Q: What does HSE give for intermetallic Zr3Fe2Cu (space group P4/mmm) (remark: doubtful: it includes the strain energy of another functional's geometry)?
A: The E_form is 0.1 eV/atom.